Simulation summary

Within r2SCAN, an Y–H defect pair (Y(Hf)–Hᵢ) in monoclinic HfO₂ (P2₁/c) (charge 0, atom: O with 1 H at 0.98 Å, 2 Hf at 2.14 to 2.24 Å, 1 Y at 2.27 Å and 1 O at 2.57 Å, 1.0 Å from the defect) is found to have an O Bader charge q (ground state) of -1.37 e and an O Bader charge variation ΔQ with respect to the perfect lattice of -0.08 e.

An O atom (in C4H15HfN2O3Si; bonded to Si and Hf; accepting an H bond from O) of the adsorbed product of the step Hf-O-H* + SiH(NMe2)3 → Hf-O-SiH(NMe2)2* + HNMe2 (earlier: HfCl4 binds at O-H and loses Cl as HCl, then H2O replaces the grafted group's Cl with OH, releasing HCl (three times)) on SiO₂(101) (α-cristobalite, single SiOH: 4.9 nm⁻²) (θ = 0.61 nm⁻²) was studied in r2SCAN on r2SCAN+rVV10 geometries (remark: the product may have lower forms), where its ground-state q_Bader(O) equals -1.48 e, its Bader charge on O in the core-hole state, including the charge of the hole equals -0.85 e and its adsorbate's uptake of Bader electrons in response to core ionisation (overstates the charge transfer) equals 0.13.